Crystal  Symmetry  System  Functional  Result
ordered Hf₀.₅Ti₀.₅S₂  Cmmm  (010)-oriented surface, 12.6 Å thick layer  DFT-HSE06  valence band maximum below the vacuum level 6.54 eV
wurtzite aluminum monophosphide  P6₃mc  (10-10)-oriented surface, 10.0 Å thick layer  optB88-vdW  valence band maximum below the vacuum level 5.93 eV
WNbSe₄  Cm  free-standing 2D crystal, 2-layer-thick film  DFT (LDA)  electron work function 5.67 eV
RbCsSe  P4/nmm  -  DFT-PBEsol  lattice constant a 5.744 angstrom; unit-cell edge length c 24.42 angstrom; theoretical density 3.676 g/cc; mean distance to the closest neighbouring atom 3.512 angstrom; smallest interatomic separation 3.464 angstrom